Calculated properties

Q: What does PBEsol on r2SCAN geometries give for an excess Ag atom dissolved in porous OSG (SiCOH) at two methyl groups per three Si (charge +1, mean over cells) (remark: not checked against measurements; the glass is a bond-switching model; a lower path may be missing)?
A: The barrier to migrate 10 Å from its lowest site is 0.75 eV.

Q: What does r2SCAN+rVV10 on r2SCAN geometries give for one additional Ir atom in a low-density amorphous SiO$_{2}$ network (charge 0, mean over cells) (remark: not checked against measurements; the glass is a bond-switching model)?
A: The barrier to migrate 10 Å from its lowest site is 2.39 eV.

Task: estimate the PBEsol on r2SCAN geometries result for Rh_i in amorphous Zn$_{2}$SiO$_{4}$ (charge +1, mean over cells) (remark: not checked against measurements; a learned potential made the glass; a lower path may be missing).
Answer: barrier to migrate 10 Å from its lowest site 2.58 eV

Q: What does r2SCAN+rVV10 on r2SCAN geometries give for a single Ag impurity in OSG (SiCOH) with a CH3/Si ratio of 1 (charge +1, mean over cells) (remark: not checked against measurements; the glass is a bond-switching model; a lower path may be missing)?
A: The barrier to migrate 10 Å from its lowest site is 0.73 eV.

Task: estimate the DD-PBE0 on r2SCAN geometries result for an extra Y atom in amorphous Ta3N5 (charge +3, mean over cells) (remark: not checked against measurements; a learned potential made the glass; a lower path may be missing).
Answer: barrier to migrate 10 Å from its lowest site 4.58 eV

Q: What does r2SCAN+rVV10 on r2SCAN geometries give for Co_i in amorphous HfAl$_{2}$O$_{5}$ (charge +2, mean over cells) (remark: not checked against measurements; a learned potential made the glass; a lower path may be missing)?
A: The barrier to migrate 10 Å from its lowest site is 2.32 eV.

Q: What does r2SCAN+rVV10 on r2SCAN geometries give for an extra Ga atom in amorphous ZrO2 (charge +3, mean over cells) (remark: not checked against measurements; a learned potential made the glass)?
A: The barrier to migrate 10 Å from its lowest site is 3.64 eV.

Task: estimate the HSE06 on r2SCAN geometries result for an extra Co atom in amorphous GeS2 (charge 0, mean over cells) (remark: not checked against measurements; a learned potential made the glass; charge or spin leaves the guest in some cells; an electronic state is unsure; the guest binds to a flaw of the glass in some cells).
Answer: barrier to migrate 10 Å from its lowest site 1.64 eV